r2SCAN+rVV10 gives triclinic C13H11CoNO6 [P-1, No. 2] a n(C 2p) per atom summed over filled states of 2.5, a DOS-weighted average of E − E_VBM over occupied C 2p states of -5.68 eV, a n(O 2p) per atom summed over filled states of 4.8 and a DOS-weighted average of E − E_VBM over occupied O 2p states of -4.75 eV.

r2SCAN+rVV10 shifted to the HSE06 gap gives triclinic C12H12CoN10O10S2 [P-1, No. 2] a RI (long-wavelength limit) of 1.65, a clamped-ion dielectric permittivity ε(∞) of 2.72, a refractive index at a wavelength of 589 nm of 1.67, an optical anisotropy Δn in the long-wavelength limit of 0.161, a 589 nm birefringence of 0.169 and an Abbe number of 51.